Calculated properties

| Compound | Symmetry | System | Method | E_vac − E_F [eV] |
|---|---|---|---|---|
| V3W3Mo2 | Immm, No. 71 | (010) surface, 4.4 Å thin film | DFT-PBEsol | 4.71 |
| MgMnSi | P4/nmm | (100) surface, 3.8 Å film | BEEF-vdW | 4.33 |